First-principles data

Crystal; Case; Theory; Remark; Result
H transfer from EtCp* to the Rh(100) surface to form cyclo[C(CHCH3)CHCHCHCH]* and H*; -; harmonic transition-state theory on rev-vdW-DF2; this method missed its lab check on barriers; "log10(kf/s⁻¹) at 200 °C 11.1; log10(kf/s⁻¹) at 300 °C 11.3; log10(kf/s⁻¹) at 400 °C 11.4; lg(k_rev/s⁻¹) at 300 °C, site-normalised, unit coverages 6.7"
the reaction Al(iPr-amd)(C2H5)2* → Al(C2H5)2* + iPr-amd* on Al/Cu-terminated η2-CuAl(001) (axes b < c < a); iPr-amd: N,N'-diisopropylacetamidinate; harmonic transition-state theory on optB88-vdW//rev-vdW-DF2; the same calculation in rev-vdW-DF2 missed its lab check on barriers; "log10(kf/s⁻¹) at 200 °C 12.3; log10(kf/s⁻¹) at 300 °C 12.7; log10(kf/s⁻¹) at 400 °C 13.0; lg(k_rev/s⁻¹) at 300 °C, site-normalised, unit coverages 6.6; log10 of the reactive sticking coefficient at 300 °C 0.0"
the reaction (CH3)2NNH2* → N(CH3)2* + NH2* on Ru(0001) precovered with 9.8 NH per nm²; 1.02 nm² cell; harmonic transition-state theory on RPBE//rev-vdW-DF2; "the layer rearranges into a higher form than its reference, and a lower one may exist; may be too fast, as any rise to the separated fragments isn't counted"; "log10(kf/s⁻¹) at 200 °C -7.2; log10(kf/s⁻¹) at 300 °C -4.1; log10(kf/s⁻¹) at 400 °C -1.9"
surface reaction Mo(CH2CHCHCH2)3_ads → Mo(CH2CHCHCH2)2(CH2CHCHCH)_ads + H_ads on Mo(110) with 1.7 × 10¹⁴ cm⁻² of preadsorbed CH2CHCHCH2; in-plane cell area 1.75 nm²; harmonic transition-state theory on optB88-vdW//rev-vdW-DF2; "the same calculation in rev-vdW-DF2 missed its lab check on clean surfaces' barriers; may be too fast, as any rise to the separated fragments isn't counted"; "log10(kf/s⁻¹) at 200 °C 12.0; log10(kf/s⁻¹) at 300 °C 12.3; log10(kf/s⁻¹) at 400 °C 12.4"
the reaction Ir(C2H4)(Cp)* → Ir(Cp)* + C2H4* on Ir(100); -; harmonic transition-state theory on optB88-vdW//rev-vdW-DF2; "the same calculation in rev-vdW-DF2 missed its lab check on barriers; an adsorbate's ring lies on the surface, and has nearly left its metal; close to its periodic image, so may depend on the cell's size"; "log10(kf/s⁻¹) at 200 °C 1.9; log10(kf/s⁻¹) at 300 °C 3.7; log10(kf/s⁻¹) at 400 °C 5.0"
Co(acac)3(ad) → Co(CH3C(O)CHC(CH2)O)(acac)2(ad) + H(ad) at the cobalt (0001) surface; acac: acetylacetonate; harmonic transition-state theory on r2SCAN+rVV10//rev-vdW-DF2; "the same calculation in rev-vdW-DF2 missed its lab check on barriers; its magnetic state may differ from rev-vdW-DF2's; close to its periodic image, so may depend on the cell's size; the barrier may be far too high, as the path may not begin at the reactant's lowest pose; it probably has a faster way to split"; "log10(kf/s⁻¹) at 200 °C 3.2; log10(kf/s⁻¹) at 300 °C 4.8; log10(kf/s⁻¹) at 400 °C 6.0; lg(k_rev/s⁻¹) at 300 °C, site-normalised, unit coverages 0.1; log10 of the reactive sticking coefficient at 300 °C 0.0"
reaction Hf(N(CH3)2)CpN* + H* → HfCpN* + HN(CH3)2* on Hf/N-terminated HfN(100); -; harmonic transition-state theory on RPBE//rev-vdW-DF2; "the saddle is only one stage's, and another may be higher; DFT didn't follow the whole path"; "base-10 logarithm of the per-site forward rate constant in s⁻¹ at 200 °C and unit coverages -5.7; base-10 logarithm of the per-site forward rate constant in s⁻¹ at 300 °C and unit coverages -2.2; base-10 logarithm of the per-site forward rate constant in s⁻¹ at 400 °C and unit coverages 0.2; lg(k_rev/s⁻¹) at 300 °C, site-normalised, unit coverages 9.3"
the reaction C2H4* → CH2CH* + H* on Si-terminated HfSi(210) (axes b < c < a); -; harmonic transition-state theory on RPBE//rev-vdW-DF2; -; "log10(kf/s⁻¹) at 200 °C 2.9; log10(kf/s⁻¹) at 300 °C 4.5; log10(kf/s⁻¹) at 400 °C 5.6; lg(k_rev/s⁻¹) at 300 °C, site-normalised, unit coverages 6.2; log10 of the reactive sticking coefficient at 300 °C -9.0"
SiH3CH3* dissociation into SiH2CH3* and H* on Si-terminated Mo3Si(110) with 5.9 preadsorbed I atoms per nm²; in-plane cell area 1.35 nm²; harmonic transition-state theory on rev-vdW-DF2; "this method missed its lab check on clean surfaces' barriers; the layer rearranges into a higher form than its reference, and a lower one may exist; getting through the layer probably has a higher barrier"; "log10(kf/s⁻¹) at 200 °C 6.7; log10(kf/s⁻¹) at 300 °C 7.3; log10(kf/s⁻¹) at 400 °C 7.7; lg(k_rev/s⁻¹) at 300 °C, site-normalised, unit coverages 11.2; common logarithm of the reaction probability per surface collision from the gas phase at 300 °C, layer blocking not included -5.8"
the reaction SiCl3N(CH3)2* → N(CH3)2* + SiCl3* on Co/Si-terminated CoSi2(110); -; harmonic transition-state theory on RPBE//rev-vdW-DF2; "DFT didn't follow the whole path; the reactant is unbound in this method, so this means little"; "log10(kf/s⁻¹) at 200 °C 2.0; log10(kf/s⁻¹) at 300 °C 3.7; log10(kf/s⁻¹) at 400 °C 4.9"
SiCl3CH3* dissociation to CH3* and SiCl3* on the mixed Ni/Si termination of NiSi(010) (b < a < c setting); -; harmonic transition-state theory on rev-vdW-DF2; "this method missed its lab check on barriers; a lower path, on which other bonds change too, may exist; only an estimate, as no saddle converged"; "log10(kf/s⁻¹) at 200 °C -4.3; log10(kf/s⁻¹) at 300 °C -1.4; log10(kf/s⁻¹) at 400 °C 0.7; lg(k_rev/s⁻¹) at 300 °C, site-normalised, unit coverages -8.7; log10 of the reactive sticking coefficient at 300 °C -14.0"
the reaction TiI4* → TiI3* + I* on Al-terminated γ-TiAl(110) precovered with 3.7 CH3CH(CH2)CH3 per nm²; 1.37 nm² cell; harmonic transition-state theory on r2SCAN+rVV10//rev-vdW-DF2; "the same calculation in rev-vdW-DF2 missed its lab check on clean surfaces' barriers; the surface itself rearranges; the energy of spin polarization is rev-vdW-DF2's; an adsorbed state may be short-lived; the layer rearranges into a higher form than its reference, and a lower one may exist; may include a further rebuilding of the surface; the slab's lower magnetic state isn't used; may be too fast, as any rise to the separated fragments isn't counted; DFT didn't follow the whole path"; "log10(kf/s⁻¹) at 200 °C -1.7; log10(kf/s⁻¹) at 300 °C 0.6; log10(kf/s⁻¹) at 400 °C 2.2"
CH3CCH* dissociation to CH2CCH* + H* on the RuAl(110) surface exposing both Al and Ru; -; harmonic transition-state theory on RPBE//rev-vdW-DF2; -; "log10(kf/s⁻¹) at 200 °C 4.3; log10(kf/s⁻¹) at 300 °C 5.8; log10(kf/s⁻¹) at 400 °C 6.9; lg(k_rev/s⁻¹) at 300 °C, site-normalised, unit coverages 8.2; log10 of the reactive sticking coefficient at 300 °C 0.0"
the reaction HCO* → CH* + O* on Si/Ti-terminated C54-TiSi2(131) (axes a < b < c); -; harmonic transition-state theory on r2SCAN+rVV10//rev-vdW-DF2; the same calculation in rev-vdW-DF2 missed its lab check on barriers; "log10(kf/s⁻¹) at 200 °C 3.5; log10(kf/s⁻¹) at 300 °C 5.2; log10(kf/s⁻¹) at 400 °C 6.4; lg(k_rev/s⁻¹) at 300 °C, site-normalised, unit coverages -10.4"
reaction SiH3N(CH3)2* → N(CH3)2* + SiH3* on Ru/Si-terminated CsCl-type RuSi(110) precovered with 2.1 tmm per nm²; 0.97 nm² cell, tmm: trimethylenemethane; harmonic transition-state theory on optB88-vdW//rev-vdW-DF2; "the same calculation in rev-vdW-DF2 missed its lab check on clean surfaces' barriers; an adsorbed state may be short-lived; it may split as it lands; the layer rearranges into a higher form than its reference, and a lower one may exist; only an estimate, as no saddle converged; may be too fast, as any rise to the separated fragments isn't counted"; "log10(kf/s⁻¹) at 200 °C -5.1; log10(kf/s⁻¹) at 300 °C -2.1; log10(kf/s⁻¹) at 400 °C 0.1"
reaction cyclo[CH2CH2CH2CHCHCH]* → chd* + H* on Mo/Si-terminated tetragonal MoSi2(110); chd: 1,3-cyclohexadiene; harmonic transition-state theory on RPBE//rev-vdW-DF2; -; "log10(kf/s⁻¹) at 200 °C 7.5; log10(kf/s⁻¹) at 300 °C 8.4; log10(kf/s⁻¹) at 400 °C 9.1; lg(k_rev/s⁻¹) at 300 °C, site-normalised, unit coverages 7.9"
the reaction Al(C2H5)* → Al* + C2H5* on Al-terminated D023-ZrAl3(110); -; harmonic transition-state theory on r2SCAN+rVV10//rev-vdW-DF2; the same calculation in rev-vdW-DF2 missed its lab check on barriers; "log10(kf/s⁻¹) at 200 °C 3.7; log10(kf/s⁻¹) at 300 °C 5.2; log10(kf/s⁻¹) at 400 °C 6.3; lg(k_rev/s⁻¹) at 300 °C, site-normalised, unit coverages 6.8"
the reaction SiH2I2* → SiHI2* + H* on Si-terminated tetragonal WSi2(112) precovered with 4.0 N(CH3)2 per nm²; 1.24 nm² cell; harmonic transition-state theory on RPBE//rev-vdW-DF2; "the barrier may be too low, as DFT didn't follow the whole path; the reactant is unbound in this method, so this means little"; "log10(kf/s⁻¹) at 200 °C 1.5; log10(kf/s⁻¹) at 300 °C 3.5; log10(kf/s⁻¹) at 400 °C 4.9"
step Ti(CH3C(CH3)O)* → Ti* + CH3C(CH3)O* on the Si/Ti-terminated Ti5Si3(0001) surface; -; harmonic transition-state theory on optB88-vdW//rev-vdW-DF2; the same calculation in rev-vdW-DF2 missed its lab check on barriers; "log10(kf/s⁻¹) at 200 °C 6.3; log10(kf/s⁻¹) at 300 °C 7.4; log10(kf/s⁻¹) at 400 °C 8.1"
the reaction SiH3N(C(CH3)(NCH(CH3)2))(CH(CH3)2)* → iPr-amd* + SiH3* on Cu(111); iPr-amd: N,N'-diisopropylacetamidinate; harmonic transition-state theory on r2SCAN+rVV10//rev-vdW-DF2; "the same calculation in rev-vdW-DF2 missed its lab check on barriers; a lower, chelated state may have been missed"; "log10(kf/s⁻¹) at 200 °C 7.5; log10(kf/s⁻¹) at 300 °C 8.4; log10(kf/s⁻¹) at 400 °C 9.0"
the reaction Mo(N(CH3)2)3(NH3)* → Mo(HN(CH3)2)(N(CH3)2)2(NH2)* on Mo/N-terminated β-Mo2N(001); -; harmonic transition-state theory on r2SCAN+rVV10//rev-vdW-DF2; "the same calculation in rev-vdW-DF2 missed its lab check on barriers; only an estimate, as no saddle converged; further bonds break past the saddle"; "log10(kf/s⁻¹) at 200 °C 2.7; log10(kf/s⁻¹) at 300 °C 4.5; log10(kf/s⁻¹) at 400 °C 5.8; log10 kb(300 °C) in s⁻¹, backward reaction 0.3"
reaction ZrCpCl3* + H* → ZrCpCl2* + HCl* on Si-terminated ZrSi2(021) (axes c < a < b); -; harmonic transition-state theory on rev-vdW-DF2; "this method missed its lab check on barriers; the barrier may be too low, as DFT didn't follow the whole path"; "base-10 logarithm of the per-site forward rate constant in s⁻¹ at 200 °C and unit coverages -6.9; base-10 logarithm of the per-site forward rate constant in s⁻¹ at 300 °C and unit coverages -3.4; base-10 logarithm of the per-site forward rate constant in s⁻¹ at 400 °C and unit coverages -0.9; lg(k_rev/s⁻¹) at 300 °C, site-normalised, unit coverages 4.7"
reaction Mo(Cp)* + H* → Mo* + CpH* on Si-terminated Mo5Si3(110); -; harmonic transition-state theory on r2SCAN+rVV10//rev-vdW-DF2; the same calculation in rev-vdW-DF2 missed its lab check on barriers; "base-10 logarithm of the per-site forward rate constant in s⁻¹ at 200 °C and unit coverages -29.2; base-10 logarithm of the per-site forward rate constant in s⁻¹ at 300 °C and unit coverages -21.9; base-10 logarithm of the per-site forward rate constant in s⁻¹ at 400 °C and unit coverages -16.7; lg(k_rev/s⁻¹) at 300 °C, site-normalised, unit coverages 0.2"
reaction Cu(dmap)2* → Cu(CH3N(CH3)CH2C(CH3)O)(dmap)* + H* on Al-terminated θ-CuAl2(001) precovered with 21.9 Cu per nm²; 1.83 nm² cell, dmap: 1-dimethylamino-2-propoxide; harmonic transition-state theory on RPBE//rev-vdW-DF2; "the surface itself rearranges; a bond is so stretched that an adsorbate may be little more than its pieces; the layer has a lower arrangement that the search missed; the barrier may be far too high, as the path may not begin at the reactant's lowest pose; the layer rearranges into a lower form than its reference; the layer is metastable; may be too fast, as any rise to the separated fragments isn't counted"; log10(kf/s⁻¹) at 200 °C 2.6
reaction Co(iPr-amd)2* → Co(CH3CH(CH3)NC(CH3)NC(CH3)CH3)(iPr-amd)* + H* on Co/Si-terminated CoSi(100) precovered with 10.2 H per nm²; 1.56 nm² cell, iPr-amd: N,N'-diisopropylacetamidinate; harmonic transition-state theory on r2SCAN+rVV10//rev-vdW-DF2; "the same calculation in rev-vdW-DF2 missed its lab check on clean surfaces' barriers; the energy of spin polarization is rev-vdW-DF2's; close to its periodic image, so may depend on the cell's size; the barrier may be far too high, as the path may not begin at the reactant's lowest pose; the slab's lower magnetic state isn't used; may be too fast, as any rise to the separated fragments isn't counted; may be bound too weakly, as this method favours another spin"; "log10(kf/s⁻¹) at 200 °C 4.1; log10(kf/s⁻¹) at 300 °C 5.6; log10(kf/s⁻¹) at 400 °C 6.7"
CH2CHCH2(ads) → CH2CHCH(ads) + H(ads) on Al-terminated Ni2Al3(10-11); -; harmonic transition-state theory on optB88-vdW//rev-vdW-DF2; the same calculation in rev-vdW-DF2 missed its lab check on barriers; "log10(kf/s⁻¹) at 200 °C 1.0; log10(kf/s⁻¹) at 300 °C 3.2; log10(kf/s⁻¹) at 400 °C 4.8; lg(k_rev/s⁻¹) at 300 °C, site-normalised, unit coverages 3.2"
Al(CH3)2Cl* → Al(CH3)2* + Cl* on a NiAl(110) slab (Al/Ni-terminated) with a preadsorbed Cp coverage of 3.7 nm⁻²; in-plane cell area 1.64 nm²; harmonic transition-state theory on RPBE//rev-vdW-DF2; "only an estimate, as no saddle converged; may be too fast, as any rise to the separated fragments isn't counted"; "log10(kf/s⁻¹) at 200 °C 5.1; log10(kf/s⁻¹) at 300 °C 6.4; log10(kf/s⁻¹) at 400 °C 7.3; common logarithm of the reaction probability per surface collision from the gas phase at 300 °C, layer blocking not included -12.2"
Si3H8* dissociation into SiH3SiHSiH3* and H* on Si-terminated NiSi2(111) with 15.6 preadsorbed Ni atoms per nm²; in-plane cell area 1.15 nm²; harmonic transition-state theory on rev-vdW-DF2; "this method missed its lab check on clean surfaces' barriers; an adsorbate has partly split; it may split as it lands; the barrier may be far too high, as the path may not begin at the reactant's lowest pose"; "log10(kf/s⁻¹) at 200 °C 8.2; log10(kf/s⁻¹) at 300 °C 9.1; log10(kf/s⁻¹) at 400 °C 9.7"
reaction SiH3N(CH3)2* → N(CH3)2* + SiH3* on Si-terminated MnP-type RhSi(011) (axes b < a < c) precovered with 10.1 F per nm²; in-plane cell area 1.58 nm²; harmonic transition-state theory on RPBE//rev-vdW-DF2; "the surface itself rearranges; the layer rearranges into a lower form than its reference; it may split as it lands; the layer has a lower arrangement that the search missed; the barrier may be far too high, as the path may not begin at the reactant's lowest pose; counts from the reactant's rearranged layer; the top may be too high, as its layer is in a higher form than the reactant's; may include a further rebuilding of the surface; only an estimate, as no saddle converged; may be too fast, as any rise to the separated fragments isn't counted; further bonds break past the saddle"; "log10(kf/s⁻¹) at 200 °C 5.1; log10(kf/s⁻¹) at 300 °C 6.2; log10(kf/s⁻¹) at 400 °C 7.0"
the reaction CH2CHCHC* → CHCHCHC* + H* on Pt(111); -; harmonic transition-state theory on r2SCAN+rVV10//rev-vdW-DF2; the same calculation in rev-vdW-DF2 missed its lab check on barriers; "log10(kf/s⁻¹) at 200 °C 4.1; log10(kf/s⁻¹) at 300 °C 5.8; log10(kf/s⁻¹) at 400 °C 7.0; lg(k_rev/s⁻¹) at 300 °C, site-normalised, unit coverages 6.1"